ωB97X-D3(BJ) predicts that the transition state of the gas-phase reaction Ru(tmm)(CO)2 + SiH3NHSiH3 → RuH(N(SiH3)2)(tmm)(CO)2 (singlet path; second reactant: a molecular model of an imide bridge; surface modeled: silicon nitride; tmm: trimethylenemethane) has a r(H–N) for the bond being broken of 1.77 Å, a MBO(H–N) for the breaking bond of 0.12, a d(Ru–H) of the forming bond of 1.59 Å, a Mayer bond order of the developing ruthenium–hydrogen bond of 0.63, a d(Ru–N) of the forming bond of 2.15 Å and a Mayer bond order of the developing ruthenium–nitrogen bond of 0.49. ωB97X-D3(BJ) gives the product complex of the gas-phase reaction Ti(N(CH3)2)4 + Si(NH2)4 → Ti(NHSi(NH2)3)(N(CH3)2)3 + HN(CH3)2 (singlet; second reactant: a molecular model of an amino group; surface modeled: silicon nitride) a H–N distance (bond formed in the reaction) of 1.02 Å and a Mayer bond index of the H-N bond that the reaction creates of 0.92. ωB97X-D3(BJ) gives the transition state for the gas-phase addition reaction WOCl4 + NH3 → W(NH2)(OH)Cl4 (on the S = 0 spin surface) a r(H–N) for the bond being broken of 1.58 Å, a MBO(H–N) for the breaking bond of 0.20, a d(W–N) of the forming bond of 2.15 Å, a Mayer bond order of the developing tungsten–nitrogen bond of 0.81, a d(H–O) of the forming bond of 1.06 Å and a Mayer bond order of the developing hydrogen–oxygen bond of 0.70. ωB97X-D3(BJ) predicts that the reactant complex of the gas-phase reaction Ru(C2H5)Cp(CO) + SiH3NHSiH3 → RuH(N(SiH3)2)(C2H5)Cp(CO) (singlet; second reactant: a molecular model of an imide bridge; surface modeled: silicon nitride) has a r(H–N) of the scissile bond of 1.02 Å, a bond order (Mayer) of the H–N bond broken on going from reactants to products of 0.89, a Ru–H distance (bond formed in the reaction) of 2.63 Å, a Mayer bond index of the Ru-H bond that the reaction creates of 0.04, a Ru–N distance (bond formed in the reaction) of 2.20 Å and a Mayer bond index of the Ru-N bond that the reaction creates of 0.37. ωB97X-D3(BJ) gives the reactant complex of the gas-phase reaction Ru(cyclo[CHCHCHCHN])(EtCp) + C6H5OH → Ru(OC6H5)(EtCp) + cyclo[CHCHCHCHNH] (singlet; second reactant: a molecular model of a phenolic hydroxyl; surface modeled: an oxidised carbon mask, or a resist) a H–N distance (bond formed in the reaction) of 1.78 Å and a Mayer bond index of the H-N bond that the reaction creates of 0.06. ωB97X-D3(BJ) gives the transition state of the gas-phase addition MoO2Br2 + NH3 → MoO(NH2)(OH)Br2 (singlet path) a r(H–N) for the bond being broken of 1.43 Å, a MBO(H–N) for the breaking bond of 0.29, a d(Mo–N) of the forming bond of 2.15 Å, a Mayer bond order of the developing molybdenum–nitrogen bond of 0.82, a d(H–O) of the forming bond of 1.11 Å and a Mayer bond order of the developing hydrogen–oxygen bond of 0.61. ωB97X-D3(BJ) predicts that the reactant complex of the gas-phase protolysis Cu(iPr-amd) + CH3OH → Cu(CH3O) + HiPr-amd (singlet; HiPr-amd: N,N'-diisopropylacetamidine, iPr-amd: N,N'-diisopropylacetamidinate) has a H–N distance (bond formed in the reaction) of 1.54 Å and a Mayer bond index of the H-N bond that the reaction creates of 0.24. ωB97X-D3(BJ) gives the transition state of the gas-phase reaction Si(CH3)3(N(CH3)2) + Si(OH)(OSiH3)3 → Si(CH3)3(OSi(OSiH3)3) + HN(CH3)2 (singlet path; second reactant: a molecular model of a lone silanol; surface modeled: silica) a d(H–N) of the forming bond of 1.04 Å and a Mayer bond order of the developing hydrogen–nitrogen bond of 0.84. ωB97X-V predicts that the transition state of the gas-phase silylation Mo(N(CH3)2)4 + SiH4 → Mo(N(CH3)2)3(SiH3) + HN(CH3)2 (on the S = 0 spin surface) has a d(H–N) of the forming bond of 1.34 Å and a Mayer bond order of the developing hydrogen–nitrogen bond of 0.30. ωB97X-D3(BJ) predicts that the gas-phase reaction Si(CH3)3(OCH3) + cyclo[NHSiH2NHSiH2] → Si(CH3)3(cyclo[NSiH2NHSiH2]) + CH3OH (second reactant: a molecular model of a silazane ring of two Si; surface modeled: silicon nitride) (remark: a structure keeps a stray imaginary mode) has a length of the reacting H–N bond in the second reactant of 1.00 Å and a H-N Mayer BO (reacting bond, reactant 2) of 0.96. ωB97X-D3(BJ) gives the product complex of the gas-phase protolysis Cu(iPr-amd) + HI → CuI + HiPr-amd (singlet; HiPr-amd: N,N'-diisopropylacetamidine, iPr-amd: N,N'-diisopropylacetamidinate) a H–N distance (bond formed in the reaction) of 1.01 Å and a Mayer bond index of the H-N bond that the reaction creates of 0.98. ωB97X-D3(BJ) gives WOF4 + N2H4 → W(NH2NH)(OH)F4 (addition, gas phase) a H···N distance for the cleaved bond in the product of 2.14 Å, a Mayer bond order between the formerly bonded H and N atoms in the product of 0.00, a length of the new tungsten–nitrogen bond in the reaction product of 1.98 Å, a Mayer bond index for the W-N bond formed in the product of 1.19, a length of the new hydrogen–oxygen bond in the reaction product of 1.01 Å and a Mayer bond index for the H-O bond formed in the product of 0.83. ωB97X-D3(BJ) predicts that the gas-phase reaction NH3 + cyclo[NHSiH2NHSiH2] → NH2SiH2NHSiH2NH2 (second reactant: a molecular model of a silazane ring of two Si; surface modeled: silicon nitride) has a H···N distance for the cleaved bond in the product of 3.27 Å, a Mayer bond order between the formerly bonded H and N atoms in the product of 0.00, a length of the new hydrogen–nitrogen bond in the reaction product of 1.01 Å, a Mayer bond index for the H-N bond formed in the product of 0.95, a length of the new silicon–nitrogen bond in the reaction product of 1.72 Å and a Mayer bond index for the Si-N bond formed in the product of 1.15. ωB97X-D3(BJ) predicts that the reactant complex of the gas-phase reaction Mo(N(CH3)2)4 + SiH3OH → Mo(N(CH3)2)3(OSiH3) + HN(CH3)2 (singlet; second reactant: a molecular model of a lone silanol, in its smallest model; surface modeled: silica) has a H–N distance (bond formed in the reaction) of 3.16 Å and a Mayer bond index of the H-N bond that the reaction creates of 0.00. ωB97X-D3(BJ) gives the gas-phase reaction Ti(N(CH3)2)4 + Si(NH2)4 → Ti(NHSi(NH2)3)(N(CH3)2)3 + HN(CH3)2 (second reactant: a molecular model of an amino group; surface modeled: silicon nitride) a H–N internuclear separation for the new bond in the second-listed product of 1.01 Å and a Mayer bond order (MBO) of the newly formed H–N bond in the second product of 0.98. ωB97X-D3(BJ) gives the transition state of the gas-phase reaction C6H5NH2 + Si(OCH3)(OSiH3)3 → Si(OH)(OSiH3)3 + C6H5NHCH3 (singlet path; second reactant: a molecular model of a methoxy group; surface modeled: silica) a r(H–N) for the bond being broken of 1.02 Å, a MBO(H–N) for the breaking bond of 0.91, a r(C–O) for the bond being broken of 2.09 Å, a MBO(C–O) for the breaking bond of 0.33, a d(H–O) of the forming bond of 1.74 Å and a Mayer bond order of the developing hydrogen–oxygen bond of 0.07.